| Compound | Space group | Functional | Result | experiment |
|---|---|---|---|---|
| Li$_{4}$SiO$_{4}$ | I$\bar{4}$, no. 82 | a learned potential, on a structure that the potential relaxed and DFT didn't | volume by a learned potential, on a structure that it relaxed and DFT didn't 10.50 Å³ per atom; formation energy by a learned potential, on a structure that it relaxed and DFT didn't -2.535 eV per atom; energy above rivals by a learned potential, on a structure that it relaxed and DFT didn't 147 meV per atom | Li4SiO4 (P21/m): formation enthalpy -552.5 kcal/mol (298 K, crystalline, from the elements) |
| CoFe(OH)$_{4}$ | C2/m, no. 12 | r2SCAN+rVV10 | largest atomic moment 3.49 μB; magnetisation 0.00 T; lead of parallel spins over the best other order -119 meV per magnetic atom | - |